Calculated properties

* γ-InSe, -3% biaxial strain parallel to (0001), zero out-of-plane strain: r2SCAN+D4 strain energy per atom 17.05 meV atom⁻¹, mean biaxial stress (tension positive) -3.187 GPa
* Y2CaO4 (space group #227): DFT-LDA volume 15.2 Å3/atom
* Sr4SbAs (space group #123): r2SCAN+SOC formation energy per atom -1.03 eV atom⁻¹
* CaSrKRbSb2 (space group #25): r²SCAN maximum zone-centre phonon frequency ω_max of the modelled cell 193.1 cm⁻¹, mixing enthalpy with respect to P4mm RbKCa2Sb2 and P4mm RbKSr2Sb2 10.68 meV atom⁻¹
* PbSn4GeSi2 (space group #8), +3% biaxial strain parallel to (001), zero out-of-plane strain: GGA-PBEsol lowest q = 0 optical phonon frequency ν_opt (minus sign if imaginary) 26.06 cm⁻¹
* TiW4Ta2 (space group #166): r²SCAN electronic density of states near the Fermi level (within about 0.2 eV) 0.922 states/eV per atom
* WTe3Se8 (space group #166), P = 3 GPa: rVV10 (remark: without LO-TO splitting) top zone-centre optical mode 204 cm⁻¹
* InAuSSe (space group #24): r²SCAN (remark: doubtful: this method may have relaxed the cell to another structure than the given one) me* 0.17 mₑ
* RuRhP (space group F-43m): HSE12 volume 13.6 Å3/atom
* Ga3InP3Sb (space group #160), (0001) in-plane biaxial strain of +1%: SevenNet-0 (machine-learned potential) strain energy per atom 1.450 meV atom⁻¹, mean biaxial stress (tension positive) 0.942 GPa
* Hg4SSeTe2 (space group #160): GGA-PBEsol lowest q = 0 optical phonon frequency ν_opt (minus sign if imaginary) 16.61 cm⁻¹
* BiSbTe2I2 (space group #6): MACE-MPA-0+D3(BJ) (machine-learned potential) volume 36.0 Å3/atom